Simulation summary

According to PBEsol, rhenium rhodium silicide (ReRhSi₃) (space group Pbcn, No. 60) has a compression modulus of 220 GPa.

According to r2SCAN, Be₄B₆O₁₃ (space group I4̄3m, No. 217) has a compression modulus of 212 GPa.